DFT results

* wet-etch step in which aqueous HF₂⁻ cleaves the SiC or SiCO model cluster SiF₃-CH₂SiH₃ at the Si-C bond, 3 further explicit waters, etchant at 1 mol/L, associative path: PBE0-D3(BJ)/SMD//B3LYP-D4 (remark: this method missed its lab check) Gibbs free energy of the reactant complex relative to the separated reactants at 25 °C 30.3 kJ mol⁻¹, activation free energy from the separated reactants to the first transition state (Si–F bond formation) at 25 °C 36.9 kJ mol⁻¹, free energy of intermediate 1 (adduct) at 25 °C with respect to the separated reactants 5.9 kJ mol⁻¹, G(TS2) − G(separated reactants) for the Si–F bond-forming and H-transfer step at 25 °C 39.1 kJ mol⁻¹, ΔG of the second intermediate vs. separated reactants (adduct, 25 °C) 32.3 kJ mol⁻¹, Gibbs energy of the third transition state relative to the separated reactants (Si-C breaks and 3 H transfers, 25 °C) 110.3 kJ/mol
* amorphous In-Ga-Zn oxide (In:Ga:Zn = 4:1:1), O atom (bonded to 3 In and 1 Ga; 3.18 Å from the defect) at an O vacancy holding two H (charge 0; as two H on metals; the missing O was bonded to 3 In and 1 Zn; nearest metals In at 2.1 Å, In at 2.1 Å, In at 2.1 Å, In at 3.3 Å and In at 3.8 Å): LAK on r2SCAN geometries (remark: such values missed their lab check; a learned potential made the glass; includes a lasting rearrangement of the glass) ¹⁷O quadrupolar coupling constant C_Q -1.83 MHz